Calculated properties

With r2SCAN meta-GGA, we obtain for a nearest-neighbor Nb_{Hf}–S_{O} pair in monoclinic HfO2 (in its lowest form at each charge) (remark: the supercell may bias an open shell's anisotropy; not checked against measurements) a strain derivative of the formation energy in charge state 0 under tensile biaxial strain in the (001) plane of -244 meV/% and a formation energy change per unit tensile strain under [100] uniaxial stress, defect charge 0 of -14 meV/%.